{"compound": "IrSbS₄", "space_group": "C2/m", "method": "r²SCAN+rVV10", "modulus of elasticity in shear [GPa]": 31.3, "Young's modulus [GPa]": 76.0, "negative ratio of transverse to axial strain": 0.22, "ρ_calc [g/cm^3]": 5.87, "hydrostatic bulk modulus [GPa]": 26.8, "AU": 6.5}
{"compound": "Sr3Si5", "space_group": "P-62m", "method": "r2SCAN", "modulus of elasticity in shear [GPa]": 37.6, "Young's modulus [GPa]": 89.9, "negative ratio of transverse to axial strain": 0.20, "ρ_calc [g/cm^3]": 3.29, "hydrostatic bulk modulus [GPa]": 49.2, "AU": 0.05}